DFT results

When a Fe interstitial (Fe(i)) in C (Fd-3m, no. 227) (defect charge +1, spin magnetic moment 1 μB) is calculated with GGA-PBEsol (remark: from a small supercell, whose images affect the defect strongly), the Fe self-force constant along the softest principal axis is 43.8 eV/Å², the on-site IFC of Fe (intermediate axis) is 50.1 eV/Å² and the on-site IFC of Fe (stiffest axis) is 70.3 eV/Å².
When the gas-phase dissociative electron attachment e⁻ + GeCl(NMe2) → Ge(NMe2) + Cl⁻ is calculated with CCSD(T)//ωB97X-D3(BJ) (remark: not checked against measurements), the thermochemical onset at 0 K is 0.64 eV.
When a rearranged form of amorphous Si3N4 with F and NH, after replacing 3.4 N per nm² by 3 F each (in-plane supercell area: 1.16 nm2) is calculated with HSE06//r2SCAN+rVV10 (remark: a rebuilt layer, which a real surface needn't reach; one patch of a glass that a learned potential made), the ΔE_vac vs. the unmodified surface (referenced to the potential deep in the slab) is 0.75 eV.
When GaN(10-10), with one F on each top Ga and one H on each top N is calculated with PBEsol ΔSCF on r2SCAN+rVV10 geometries (remark: its lab check passed, but had no case like this), the N 1s binding energy (interior line, about 6 Å deep, referenced to the vacuum level, calibrated to one measured line) is 403.84 eV.
We ran r2SCAN+rVV10 on a single adsorbed Cu atom on Cu(100) surface-alloyed with Pd to 25% of the top layer (remark: not checked against measurements; the added element's arrangement is assumed) and found that its Ea for hopping along the fast-diffusion direction is 0.630 eV and its surface exchange barrier is 0.908 eV.
We ran HSE06 on r2SCAN geometries on a Ga atom (bonded to 4 O; 3.28 Å from the defect) at interstitial H (charge +1; as a hydroxyl; nearest metals Ga at 2.4 Å, Ga at 2.5 Å, Ga at 2.8 Å, Ga at 3.3 Å and Ga at 3.3 Å) in Ga2O3 with an amorphous structure (remark: such values missed their lab check; a learned potential made the glass; includes a lasting rearrangement of the glass; the sign means little, as η is near 1) and found that its ⁷¹Ga QCC (C_Q) is 29.1 MHz.
We ran PBEsol on r2SCAN+rVV10 geometries on a freestanding ZrO2 membrane with (111) faces and 5 cation layers, derived from the polar oIII polymorph (Pca2_1) (biaxially strained by +3%, positive and negative faces capped with OH⁻ and H⁺ respectively, 1 of each per 49 Å² cell, polar axis [001]) (remark: not checked against measurements) and found that its surface energy γ (mean of both faces, relative to the equally strained crystal and free H2O at 0 K) is 1.05 J/m^2, its energy relative to the bulk monoclinic (P21/c) phase without strain and free H2O at 0 K is 435.5 meV per cation, its E_bulk(parent crystal, same strain) − E_bulk(monoclinic P21/c, unstrained) is 118.1 meV per cation and its adsorption energy ΔE_ads of H2O on the bare slab, normalized per pair of surface charges added (negative if stabilizing) is -1.472 eV.
When an N atom (bonded to 2 C and Al) of intact adsorbed Al(NMe2)3 on bare (110) face of NiAl (at a coverage of 1.08/nm²) is calculated with PBEsol ΔSCF on r2SCAN+rVV10 geometries (remark: its lab check passed, but had no case like this; the hole is probably overscreened in this small cell), the N 1s core-level binding energy (CLBE, Fermi-level reference, aligned to one measured peak) is 397.73 eV.
We ran RPBE on rescaled rev-vdW-DF2 geometries on the Rh(100) slab with a single Zn-for-Rh substitution at 3.7 Å depth (remark: the same calculation in rev-vdW-DF2 missed its lab check on pure metals) and found that its reaction energy ΔE for host + Zn(s) → Zn-substituted host + Rh(s) is -0.38 eV.
When a stack of amorphous SiO2 on β-Ga2O3(001) (interface (2)) is calculated with r²SCAN (remark: one small model of the interface; the same calculation in HSE06 missed its lab check), the valence band offset (VBM of β-Ga2O3 less that of amorphous SiO2) is -0.05 eV and the conduction band offset (CBM of amorphous SiO2 less that of β-Ga2O3) is 3.39 eV.
When Au_4 on unpassivated Ge(100) p(2×2) (buckled-dimer reconstruction) is calculated with r2SCAN+rVV10 (remark: this method missed its lab check; reactions weren't searched for, so a lower one may exist), the energy difference E(surface bonds broken) − E(lowest intact form) is -0.53 eV.
When the iodine–cesium neutral-atom pair in isolation (lowest-energy spin-unrestricted solution found) is calculated with scalar-relativistic CCSD(T) (remark: unlike r2SCAN's), the net number of unpaired electrons at 0.8 Å is 6 and the net number of unpaired electrons at 1.6 Å is 0.00.